r2SCAN+rVV10 run on monoclinic PbTi2SnO6 (lead titanium tin oxide) (C2/m, No. 12) finished: enthalpy of formation = -2.57 eV/atom
r2SCAN+rVV10 run on Ge3Re4Se6 (Imm2) finished: enthalpy of formation = -0.19 eV/atom
PBE run on cubic intermetallic RaIr2 (Fd-3m, No. 227) finished: enthalpy of formation = 0.18 eV/atom
r2SCAN run on orthorhombic LiIO2Cl2 (Cmcm, No. 63) finished: enthalpy of formation = -0.84 eV/atom
r2SCAN run on RaPdZn (P4/nmm) finished: enthalpy of formation = -0.40 eV/atom
r2SCAN run on tetragonal intermetallic NaPa4 (P4/nmm, No. 129) finished: enthalpy of formation = 0.24 eV/atom
r2SCAN run on RuP (Pnma) finished: enthalpy of formation = -0.63 eV/atom
r2SCAN+D4 run on monoclinic HfTeO4 (P21/c, No. 14) finished: enthalpy of formation = -2.47 eV/atom